Computed values

r2SCAN+U gives CaV4O9 (P4/n) (at 600 kelvin) a median group speed of heat-carrying modes in the direction of poorest heat conduction of 2.0 km/s and a median lifetime of heat-carrying phonons along the direction of lowest thermal conductivity of 4.9 ps.
r2SCAN+rVV10 predicts that AgIrCl6 (C2) (at 300 K) has a median group speed of heat-carrying modes in the direction of poorest heat conduction of 0.94 km/s and a median lifetime of heat-carrying phonons along the direction of lowest thermal conductivity of 12 ps.
r2SCAN meta-GGA predicts that orthorhombic trichromium dicarbide (at 600 kelvin) has a median group speed of heat-carrying modes in the direction of poorest heat conduction of 3.8 km/s and a median lifetime of heat-carrying phonons along the direction of lowest thermal conductivity of 4.2 ps.
r2SCAN meta-GGA predicts that Tb2OSeF2 (P63/m) (at 600 kelvin) has a median group speed of heat-carrying modes in the direction of poorest heat conduction of 1.9 km/s and a median lifetime of heat-carrying phonons along the direction of lowest thermal conductivity of 12 ps.
r2SCAN meta-GGA gives CaSmCuO3Cl (P4/nmm) (at 300 K) a median group speed of heat-carrying modes in the direction of poorest heat conduction of 1.1 km/s and a median lifetime of heat-carrying phonons along the direction of lowest thermal conductivity of 2.9 ps.
r2SCAN+U+rVV10 predicts that TiOBr (titanium(III) oxybromide) (Pmmn) (at 300 kelvin) has a κ-weighted median phonon group velocity for transport along the most conductive direction of 2.6 km/s and a median τ of heat-carrying phonons along the κ_max direction of 6.7 ps.
r2SCAN meta-GGA predicts that Ta4AlC3 (P63/mmc) (at 600 kelvin) has a κ-weighted median phonon group velocity for transport along the most conductive direction of 1.6 km/s and a median τ of heat-carrying phonons along the κ_max direction of 20 ps.
r2SCAN+rVV10 predicts that In3Se4 (R-3m) (at 300 kelvin) has a κ-weighted median phonon group velocity for transport along the most conductive direction of 1.1 km/s and a median τ of heat-carrying phonons along the κ_max direction of 2.3 ps.
r2SCAN meta-GGA gives B19 WIr (Pmma) (at 600 K) a κ-weighted median phonon group velocity for transport along the most conductive direction of 1.5 km/s and a median τ of heat-carrying phonons along the κ_max direction of 15 ps.
r2SCAN+rVV10 gives RhPS4 (P-1) (at 300 kelvin) a median group speed of heat-carrying modes in the direction of poorest heat conduction of 1.0 km/s and a median lifetime of heat-carrying phonons along the direction of lowest thermal conductivity of 16 ps.
r2SCAN+rVV10 predicts that CoV2S6 (C2/m) (at 600 K) has a κ-weighted median phonon group velocity for transport along the most conductive direction of 2.7 km/s and a median τ of heat-carrying phonons along the κ_max direction of 5.3 ps.
r2SCAN+rVV10 predicts that Sr2CuO2Br2 (I4/mmm) (at 600 K) has a κ-weighted median phonon group velocity for transport along the most conductive direction of 2.0 km/s and a median τ of heat-carrying phonons along the κ_max direction of 2.7 ps.
r2SCAN+rVV10 predicts that ScHBrCl (P63mc) (at 600 kelvin) has a median group speed of heat-carrying modes in the direction of poorest heat conduction of 1.8 km/s and a median lifetime of heat-carrying phonons along the direction of lowest thermal conductivity of 12 ps.
r2SCAN meta-GGA gives Ga2Al2GeO8 (C2/m) (at 300 kelvin) a median group speed of heat-carrying modes in the direction of poorest heat conduction of 3.2 km/s and a median lifetime of heat-carrying phonons along the direction of lowest thermal conductivity of 30 ps.
r2SCAN+rVV10 predicts that LaBi3S6 (P21/m) (at 300 kelvin) has a median group speed of heat-carrying modes in the direction of poorest heat conduction of 0.92 km/s and a median lifetime of heat-carrying phonons along the direction of lowest thermal conductivity of 19 ps.
r2SCAN+U gives WMoO4 (Cmmm) (at 300 K) a median group speed of heat-carrying modes in the direction of poorest heat conduction of 2.4 km/s and a median lifetime of heat-carrying phonons along the direction of lowest thermal conductivity of 20 ps.